## elementary step Ru(acac)2* + H* → Ru(acac)* + acacH* over Ru(10-15), Hacac: acetylacetone (enol), acac: acetylacetonate
rev-vdW-DF2 results
remark: close to its periodic image, so may depend on the cell's size
Ru-O distance in the transition state (breaking bond): 3.43 Å
O-H distance in the transition state (forming bond): 1.38 Å
magnitude of the transition state's imaginary frequency (rigid slab): 1065 cm-1
net Bader charge on the adsorbate in the transition state: -0.99 e
zero-point correction to the forward barrier: -0.12 eV